Formula  Symmetry  Case  Functional  Remark  Result  measured
rock-salt LiCl  Fm-3m  -3% biaxial strain in the (110) plane  r²SCAN  -  crystallographic density Dx 2.228 g/cm³; mean nearest-neighbour distance 2.469 Å; minimum first-shell distance around Cl 2.469 Å; maximum distance from Cl to its first-shell neighbors 2.531 Å; strain perpendicular to the (110) plane 1.776 %  unstrained LiCl (Fm-3m): density = 2.06 g/cm³
AlMoC2  #187  -  GGA-PBEsol  doubtful  dimensionless electron–phonon coupling λel-ph 0.361  -
NbRuSi  #216  -  r²SCAN  -  formation energy per atom -0.38 eV per atom  -
TaZrC2  #141  -  r²SCAN  -  theoretical bandgap 0.00 eV  -